First-principles data

Crystal & Space group & Case & Functional & Remark & Result \\
\hline
monoclinic ordered GaTe$_{0.5}$Se$_{0.5}$ & Cm & atomically thin sheet, 4-layer & r2SCAN+D3(BJ) & doubtful & electron affinity χ 4.70 eV \\
monoclinic Ni$_2$CoFe$_2$ & Cm & - & r²SCAN & - & spin polarization near the Fermi level -65.70 %; maximum local spin moment 2.983 μ_B \\